{"compound": "WPt₂", "space_group": "#71", "system": "(001) plane strained biaxially by +3%", "method": "HSE06", "remark": "without LO-TO splitting", "highest phonon wavenumber at q = 0 (without LO–TO splitting) [1/cm]": 193}
{"compound": "HgPb3Se3Te", "space_group": "R3m", "method": "MACE-MPA-0 (machine-learned potential)", "mean atomic volume [Å^3/atom]": 34.6}